{"formula": "amorphous InGaZnO4 (cooled at 3 K/ps)", "case": "Ga atom (bonded to 4 O; 3.63 Å from the defect) at interstitial H (charge +1; as a hydroxyl; nearest metals Ga at 2.5 Å, Ga at 2.5 Å, In at 2.7 Å, In at 2.7 Å and In at 3.0 Å)", "xc": "DFT-r2SCAN", "remark": "not checked against measurements; a learned potential made the glass; without the cell's charged background, about 0.2 eV higher per unit of positive charge; with the core hole its sign may differ", "initial-state Ga 1s binding-energy shift (relative to its element's mean in the defect-free film) [eV]": 0.19, "initial-state Ga 1s binding-energy shift (relative to the same atom without the defect) [eV]": 0.03}
{"formula": "AlN", "sg": "P63mc", "case": "recoiling Al atom, wurtzite structure, bonded to 4 N, 192-atom cell at 0 K, kicked along [0.91 -0.22 -0.69 -1], 48° from pointing at a bonded neighbour, on a line that passes 0.9 Å from the N atom 4.3 Å ahead, one trajectory after a recoil of 42.8 eV", "xc": "r2SCAN molecular dynamics", "number of vacant Al sites left": 1, "number of vacant N sites left": 0.00, "number of atoms left out of place (interstitial, shifted or on another element's site)": 1, "number of atoms that took a like atom's site": 0.00, "final distance of the struck atom from its site [Å]": 4.4}
{"formula": "Mo", "sg": "Im-3m", "case": "step along [010] on the (100) surface, unreconstructed, one layer high, from the vicinal (701) surface with terraces 10.9 Å wide, for the Mo atom with 8 neighbours within 3.25 Å", "xc": "DFT-PBEsol", "outward displacement from the bulk site (normal to the vicinal surface) [Å]": -0.21, "mean change in its bond lengths from the bulk [%]": -3.4, "centre of its occupied d states (relative to the Fermi level) [eV]": -2.09}
{"formula": "Ta((CH3)3CN)(N(CH3)2)2 adsorbed on Al-terminated Al3Ta(110)", "xc": "rev-vdW-DF2", "remark": "this method missed its lab check", "formation energy (against Ta(s), CH4(g), NH3(g) and H2(g)) [eV]": 3.90}
{"formula": "monoclinic zirconium oxide", "case": "Cu_Zr defect, charge -2, spin 1/2, about C1 symmetry, nucleus: Zr with 7 O at 2.01 to 2.31 Å, 3.6 Å from the atom with the most spin", "xc": "PBEsol on HSE06 geometries", "remark": "not checked against measurements", "quadrupole coupling eQVzz/h of ⁹¹Zr [MHz]": -30.0}
{"formula": "alpha-aluminium oxide", "case": "In_Al defect, charge -1, spin 1/2, about C3 symmetry, nucleus: O with 4 Al at 1.86 to 1.99 Å, 3.12 Å from the atom with the most spin, mean of 3 alike", "xc": "r2SCAN on HSE06 geometries", "remark": "this charge is never the stable one; in a test radical the isotropic part was over 25% off the all-electron value", "isotropic ¹⁷O hyperfine coupling a [MHz]": -30.1, "axial ¹⁷O hyperfine coupling b (A∥ = a + 2b) [MHz]": -2.09}
{"formula": "TiO2:Sc (rutile, 2 Sc_Ti + 1 V_O in 8 f.u.)", "case": "most energetically favorable configuration examined, (101) film epitaxially constrained to the SnO2 lattice, symmetry P1", "xc": "DFT-PBEsol", "remark": "not checked against measurements", "strain energy relative to the stress-free cell [meV per formula unit]": 50.7, "mean in-plane stress (positive if tensile) [GPa]": 7.4, "strain imposed on the film's plane through the basal lattice constant (positive if tensile) [%]": 2.64, "strain imposed on the film's plane through lattice constant c (positive if tensile) [%]": 5.53}
{"formula": "amorphous InGaO_x (In/Ga = 1/1)", "case": "In atom (bonded to 4 O at 2.01 to 2.12 Å), defect-free, melt-quenched sample 4", "xc": "HSE06 on r2SCAN geometries", "remark": "such values missed their lab check, which had only other elements; a learned potential made the glass", "quadrupole coupling C_Q of ¹¹⁵In [MHz]": -338}
{"formula": "Ruddlesden-Popper Sr4Ti3O10 with 2 Al for Ti and 1 O vacancy in 2 formula units", "case": "lowest arrangement found, stress-free, space group Amm2, the ideal Ruddlesden-Popper cell's axes a ≤ b", "xc": "DFT-PBEsol", "remark": "the same calculation in r2SCAN+rVV10 missed its lab check", "soft-mode frequency along a [cm-1]": 151, "soft-mode frequency along b [cm-1]": 151, "soft-mode frequency along c [cm-1]": 169, "soft-mode share of the ionic permittivity along a": 0.14, "soft-mode share of the ionic permittivity along b": 0.14, "soft-mode share of the ionic permittivity along c": 0.32}
{"formula": "amorphous Si3N4 with 4.3 NH2 and 4.3 NH per nm²", "case": "bis(ethylcyclopentadienyl)ruthenium adsorbed on a full inhibitor layer of acetic acid (bound by AcOH + NH2* → C2H3O2* + NH3; 4.3 per nm²), less one molecule per cell,, 1.16 nm² cell, gas at 10 Pa", "xc": "transition-state theory on ωB97M-V//r2SCAN+rVV10", "remark": "not checked against measurements; one patch of a glass that a learned potential made; the slab has a lower form; with estimated vibrations", "log10 of the equilibrium fractional coverage by the intact molecule, ignoring reactions (250 °C)": -4.4}
{"formula": "CpH adsorbed on Si-terminated TiSi(210) (axes b < c < a)", "xc": "detailed balance with unit sticking on r2SCAN+rVV10//rev-vdW-DF2", "remark": "the same calculation in rev-vdW-DF2 missed its lab check on binding energies", "log10 of the desorption rate constant in s⁻¹ (200 °C)": 7.7, "log10 of the desorption rate constant in s⁻¹ (300 °C)": 9.5, "log10 of the desorption rate constant in s⁻¹ (400 °C)": 10.6}
{"formula": "Hf0.5Zr0.5O2:Mg (Pca2₁, 3.12% cation-site substitution, 1.56% of O sites vacant for charge balance)", "case": "(111)-oriented film at +3% biaxial strain, single Zr16Hf15MgO63 special quasirandom structure, lowest unconstrained polarization-switching path found for 32 formula units", "xc": "HSE06 on r2SCAN+rVV10 geometries", "calculated band gap (at the transition state) [eV]": 5.25}
{"formula": "the gas-phase reaction NH3 + Si(CH3)(OSiH3)3 → CH4 + Si(NH2)(OSiH3)3", "case": "second reactant: a molecular model of a methyl; surface modeled: a low-k organosilicate", "xc": "transition-state theory with Eckart tunneling on PW6B95-D3(BJ)//ωB97X-D3(BJ)", "remark": "not checked against measurements", "log10 of the rate constant in cm³ molecule⁻¹ s⁻¹ (100 °C, high-pressure limit)": -42.2, "log10 of the rate constant in cm³ molecule⁻¹ s⁻¹ (200 °C, high-pressure limit)": -36.2, "log10 of the rate constant in cm³ molecule⁻¹ s⁻¹ (300 °C, high-pressure limit)": -32.2, "log10 of the rate constant in cm³ molecule⁻¹ s⁻¹ (400 °C, high-pressure limit)": -29.3}
{"formula": "niobium subnitride", "sg": "P-31m, no. 162", "case": "Ag diffusing by the vacancy mechanism, Nb sublattice, paired with V_Nb, rich limits at the elemental references or the onset of spontaneous vacancy formation, other compounds not considered", "xc": "DFT-r2SCAN", "remark": "this method missed its lab check; diffusion in real samples may be far faster", "activation energy of diffusion with equilibrium vacancies (Nb-rich) [eV]": 5.97, "activation energy of diffusion with equilibrium vacancies (N-rich) [eV]": 4.39}
{"formula": "amorphous Ta2O5 surface with an OH density of 4.7 nm⁻²", "case": "reaction O-H* + HfCl4 → O-HfCl3* + HCl at a full inhibitor layer of bis(dimethylamino)dimethylsilane (bound by SiMe2(NMe2)2 + H* → SiC4H12N* + C2H7N; 3.1 per nm²), less one molecule per cell,, 1.27 nm² supercell, gas pressure 10 Pa", "xc": "transition-state theory on HSE06-D3(BJ)//r2SCAN+rVV10", "remark": "not checked against measurements; one patch of a glass that a learned potential made; other bonds change too; the slab has a lower form; with estimated vibrations", "log10 of the net rate per site in s⁻¹, ignoring competing reactions (150 °C)": 3.5, "log10 of the net rate per site in s⁻¹, ignoring competing reactions (250 °C)": 2.8, "log10 of the net rate per site in s⁻¹, ignoring competing reactions (350 °C)": 2.2}
{"formula": "one Li atom on free-standing graphene with a six-atom hole (one ring) whose 6 rim atoms each carry one H", "case": "where it lands", "xc": "r2SCAN+rVV10", "remark": "the spin state depends on the k-mesh", "Hirshfeld moment of Li [μB]": 0.00, "net spin moment [μB]": 0}
{"formula": "amorphous multicomponent oxide with In, Ga and Zn cations in a mole ratio of 1:3:2", "case": "O atom (bonded to 3 Ga at 1.84 to 1.89 Å), defect-free, melt-quenched sample 5", "xc": "LAK on r2SCAN geometries", "remark": "such values missed their lab check; a learned potential made the glass", "quadrupole coupling C_Q of ¹⁷O [MHz]": 4.96}
{"formula": "Cr on Mo's site beside O on S's site in free-standing monolayer 2H-MoS2", "xc": "dielectric-dependent range-separated hybrid r2SCAN", "most stable charge with Fermi level in mid gap [e]": 0.00, "highest stable charge [e]": 1, "lowest stable charge [e]": -1}
{"formula": "an extra H atom in amorphous Ta36Si14N50", "case": "in one cell, at the highest saddle of the easiest endless path, with nearby atoms Si 1.56, Ta 1.81, Ta 1.84 Å away", "xc": "DFT-r2SCAN", "remark": "a learned potential made the glass", "Bader charge of H [e]": -0.80, "rough partial volume of H [Å³]": 5.8, "largest displacement of a host atom (one of Si) [Å]": 0.21}
{"formula": "amorphous multicomponent oxide with In, Ga and Zn cations in a mole ratio of 1:2:1", "case": "O atom (neighbours Ga at 1.83 Å (which has 4 O), Ga at 1.85 Å (4 O), Zn at 1.99 Å (4 O); 3.11 Å from the defect) at an O vacancy (charge +2; the missing O was bonded to 3 Ga; nearest metals Ga at 2.5 Å, Ga at 2.6 Å, Ga at 2.8 Å, Zn at 3.5 Å and Ga at 3.6 Å)", "xc": "r2SCAN with half a core hole", "remark": "such values missed their lab check; a learned potential made the glass; includes a lasting rearrangement of the glass", "shift of the onset of the O K-edge absorption (relative to the same atom without the defect) [eV]": -0.43, "shift of the centroid of the O K-edge absorption (relative to the same atom without the defect) [eV]": -0.29}
{"formula": "H-transfer step from adsorbed (CH3)3CNH2 to the Ni(111) surface, (CH3)3CNH2* → CH3C(CH2)(CH3)NH2* + H*", "xc": "rev-vdW-DF2", "remark": "this method missed its lab check", "activation barrier from the adsorbed reactant [eV]": 0.78, "energy of the transition state relative to the gas-phase reactant [eV]": -0.46}
{"formula": "diamond cubic Si", "sg": "Fd-3m", "case": "interstitial As, net spin 0 μB at charge +3 and 1 μB at charge +2", "xc": "HISS + one-dimensional multiphonon theory with HSE06 coupling", "remark": "the same atoms are lower as another defect; it has rearranged away from the named sites; one charge is never the lowest (negative U); the carrier changes its orbital on the way; one vibration describes it poorly; such values missed their lab check badly, and real capture can be far faster", "direct multiphonon capture cross-section at 300 K (hole capture at charge +2) [cm²]": 9.7e-20}
{"formula": "solid Zn2(S2CNEt2)2(Et)2", "case": "molecular solid, space group: P21/c, formula units per primitive cell: 2", "xc": "PBE0-D4//rev-vdW-DF2", "remark": "the same calculation in rev-vdW-DF2 missed its lab check on differences between like compounds; melting and decomposition are ignored; this method overstates metal-organics' vapor pressures, on average over tenfold", "log10 of the vapor pressure in Pa (25 °C)": -2.6, "log10 of the vapor pressure in Pa (100 °C)": 1.4, "log10 of the vapor pressure in Pa (150 °C)": 3.3, "log10 of the vapor pressure in Pa (200 °C)": 4.7, "sublimation temperature at a vapor pressure of 1 Torr [K]": 391}
{"formula": "clean TiN(100)", "case": "reaction MoCl5 → MoCl4* + Cl* at a full inhibitor layer of pivalic acid (bound by tBuCOOH → C5H9O2* + ½ H2; 3.9 per nm²), less one molecule per cell,, 1.78 nm² supercell, gas pressure 10 Pa", "xc": "transition-state theory on r2SCAN+rVV10", "remark": "not checked against measurements; a product has no bond to the surface, and might desorb; each molecule is taken to wait as the bound ion; the adsorbed precursor is ionized, so this holds only at about one per cell; the product can fall back, so it assumes a further step that takes 1 s; with estimated vibrations", "log10 of the net rate per site in s⁻¹, ignoring competing reactions (250 °C)": 2.9, "log10 of the net rate per site in s⁻¹, ignoring competing reactions (400 °C)": 1.1, "log10 of the net rate per site in s⁻¹, ignoring competing reactions (550 °C)": -1.7}
{"formula": "a shorted capacitor of polar (Pca21) ZrO2 (001) between Mo(110) electrodes", "case": "8 cation planes thick, bcc Mo strained to fit the film, abrupt single-domain model, polarization counted from cubic fluorite", "xc": "TASK on r2SCAN+rVV10 geometries", "remark": "not checked against measurements", "out-of-plane electric field in the film (negative if it opposes the polarization) [MV/cm]": -1.1}
{"formula": "Ga interstitial in a-AlN", "case": "q = +3, EF = Eg/2 above the VBM, average of the lowest-energy sites of all cells", "xc": "PBEsol on r2SCAN geometries", "remark": "not checked against measurements; a learned potential made the glass", "solution energy (against bulk Ga) [eV]": 1.73, "solution energy (against a free Ga atom) [eV]": -1.34}
{"formula": "amorphous HfO2 with 6.7 OH per nm²", "case": "surface Hf atom (bonded to 6 O, and to S of the adsorbate; 3.3 Å below the adsorbate-free surface's top heavy atom) beside intact adsorbed BuSH, coverage 0.84 per nm²", "xc": "r2SCAN+rVV10", "remark": "one small patch, and a learned potential made the glass", "shortest bond length Hf-O [Å]": 1.99, "longest bond length Hf-O [Å]": 2.26, "bond length Hf-S (to the adsorbate) [Å]": 2.99}
{"formula": "ZrO2:Sc (Pca2₁, 12.5% cation-site substitution, 3.12% of O sites vacant for charge balance)", "case": "fully relaxed, one Zr28Sc4O62 SQS, uniform shift-across (SA) switching path through Pbcm, O passing through the cation planes", "xc": "DFT-r2SCAN", "remark": "not checked against measurements; the polar phase is strongly distorted", "switching barrier [meV per formula unit]": 173.3, "energy of the reversed state relative to the start, with the dopants left in place [meV per formula unit]": 12.5, "spontaneous polarization (half the charge switched along c) [μC/cm²]": 75.3}
{"formula": "the aqueous cleavage of the Si-O bond of Si(OH)3-OHf(OH)3 (a cluster model of a silicate of Hf) by acid hydrolysis with H3O⁺", "case": "3 further explicit waters, etchant at 1 mol/L, associative path", "xc": "r2SCAN-D4/SMD//B3LYP-D4", "remark": "this method missed its lab check; the change with temperature is unreliable; the metal has fewer neighbors than in many solids, so may react far more easily than its film; the metal may hold too few waters; forms with a further bridge, which can be much lower, were left out", "log10 of the Eyring rate per bond in s⁻¹ (80 °C, 1 mol/L of etchant)": 2.0, "log10 of the Eyring rate per bond in s⁻¹ (160 °C, 1 mol/L of etchant)": 3.8}
{"formula": "trimolybdenum silicide", "sg": "Pm-3n, no. 223", "case": "isolated [100] nanowire with a diameter of 0.48 nm, made, wire stoichiometry Mo4Si2, 6 atoms in the 1D unit cell", "xc": "RPBE on rescaled r2SCAN geometries", "remark": "this method missed its lab check on elements' work functions; counted from a Fermi level inside its gap", "work function [eV]": 4.24}
{"formula": "wurtzite AlN with 41.7% Cr on the cation sublattice", "case": "fully relaxed, single Al28Cr20N48 SQS", "xc": "DFT-HSE06", "remark": "an electronic state is unsure", "longitudinal sound speed along c at open circuit [km/s]": 7.56}
{"formula": "NiB", "sg": "Cmcm", "xc": "r2SCAN + spin-orbit coupling", "remark": "not checked against measurements", "Fermi surface area summed over both spins [Å⁻²]": 27.9, "mean Fermi velocity [×10⁵ m/s]": 5.70, "density of states at the Fermi level [states/(eV atom)]": 0.258}